First-principles data

Formula & Space group & System & Theory & HSE06 ionisation potential (IP) for the lowest-energy facet [eV] & Electron affinity (EA) from the HSE06 hybrid functional [eV] \\
\hline
lithium barium tin selenide Li2BaSnSe4 & #40 & (100) facet & HSE06, as a correction to r2SCAN+rVV10 & 4.94 & 2.13 \\
(100) YInSe$_{3}$ surface & Pnma & - & HSE06, as a correction to r2SCAN & 6.20 & 4.96 \\
CuMg2GaSe4 & I-42m & (110) surface & HSE06, as a correction to r2SCAN+rVV10 & 6.16 & 3.75 \\
(100) Ag$_{2}$CdGeTe$_{2}$Se$_{2}$ surface & C2 & - & HSE06, as a correction to r2SCAN+rVV10 & 5.18 & 4.29 \\
(010) TlSbO$_{2}$ surface & C2/c & - & HSE06, as a correction to r2SCAN+rVV10 & 5.02 & 3.03 \\
Na2Pb3S4 & R-3m & (0001) surface & HSE06, as a correction to r2SCAN+rVV10 & 2.91 & 1.41 \\